* niobium(III) nitride (space group P-6m2), Sb impurity, Δμ_i ≤ 0 and vacancy E_f ≥ 0 as the only bounds on the rich limits, no limits from other compounds: PBEsol on r²SCAN geometries (remark: the same calculation in r2SCAN missed its lab check; this route is in doubt) equilibrium activation energy Q for diffusion via N vacancies in the Nb-rich limit, measured from its lowest-energy site 7.56 eV, Q (V_N mechanism, equilibrium, N-rich, from the most stable site) 15.54 eV